Simulation summary

orthorhombic AuSbS2 (Pnma, orthorhombic) was studied in r2SCAN+D3(BJ), where its formation energy equals -0.14 eV/atom.

Within OFR2, TaGeSi (C2/m) (remark: doubtful: it includes the strain energy of another functional's geometry) is found to have a formation energy of -0.25 eV/atom.

rhombohedral yttrium sesquioxide (R-3c, rhombohedral) was studied in DFT-PBEsol, where its formation energy equals -3.65 eV/atom. Experiment gives Y2O3 (cubic, Ia-3) a formation enthalpy of -455.4 kcal/mol, or -3.95 eV/atom (298 K).

Within PET-MAD-S 1.6 (machine-learned potential), tetragonal YRu2P2 (I4/mmm, tetragonal) is found to have a formation energy of -1.15 eV/atom.

Within DFT (r2SCAN), monoclinic BaBiO3 (C2/m) is found to have a formation energy of -1.99 eV/atom.

Within hybrid DFT (HSE06), hexagonal Mn2Pb (P63/mmc, hexagonal) (remark: doubtful) is found to have a formation energy of 0.18 eV/atom.

Within r2SCAN-L, tetragonal ordered Ti0.5Hf0.5 (P4/mmm, tetragonal) is found to have a formation energy of 0.15 eV/atom.

Within DFT (LDA), rhombohedral InGa4Al2P7 (R3m, rhombohedral) (remark: doubtful: it includes the strain energy of another functional's geometry) is found to have a formation energy of -0.44 eV/atom.

rhombohedral ordered Sn0.5Ge0.25Si0.25 (R3m, rhombohedral) was studied in DFT-PBEsol, where its formation energy equals 0.09 eV/atom.

rhombohedral Na8SF6 (R-3, rhombohedral) was studied in hybrid DFT (HSE06), where its formation energy equals -2.38 eV/atom.

Within DFT (r2SCAN), monoclinic Ga2ScAsS3 (Cm, monoclinic) is found to have a formation energy of -1.01 eV/atom.

tetragonal LaAgMoWO8 (I-4, tetragonal) was studied in hybrid DFT (HSE06), where its formation energy equals -2.24 eV/atom.

orthorhombic TiNb3Pd8 (Immm, orthorhombic) was studied in WC (remark: doubtful: it includes the strain energy of another functional's geometry), where its formation energy equals -0.46 eV/atom.

Within PET-MAD-S 1.6 (machine-learned potential), monoclinic ordered InP0.2As0.4Sb0.4 (C2/m, monoclinic) is found to have a formation energy of -0.09 eV/atom.

trigonal Mg2Y3In (P-3m1, trigonal) was studied in DFT (r2SCAN), where its formation energy equals -0.34 eV/atom.

Y4Te3Se3S (C2) was studied in DFT-PBEsol, where its formation energy equals -1.62 eV/atom.

Within hybrid DFT (HSE06), tetragonal ordered NaBa0.5Sr0.5Sb (P-4m2, tetragonal) is found to have a formation energy of -0.91 eV/atom.

Within hybrid DFT (HSE06), rhombohedral ordered Sc0.2Ga0.4Al0.4N (R3m, rhombohedral) is found to have a formation energy of -1.10 eV/atom.

monoclinic In3BAs3Sb (Pm, monoclinic) was studied in SOGGA, where its formation energy equals 0.17 eV/atom.

Zr3TiTa4Si4 (I4mm) was studied in r2SCAN-L, where its formation energy equals -0.62 eV/atom.

Within DFT-PBEsol, Fe2AlGe (Fm-3m) is found to have a formation energy of -0.30 eV/atom.

Ta2Nb3Mn (R-3m) was studied in r2SCAN+rVV10, where its formation energy equals 0.08 eV/atom.

Zn2SnSiO6 (R3) was studied in r2SCAN+D3(BJ)-ATM, where its formation energy equals -2.03 eV/atom.

Within optB88-vdW, orthorhombic Pt2PdAl (Fmmm, orthorhombic) is found to have a formation energy of -0.69 eV/atom.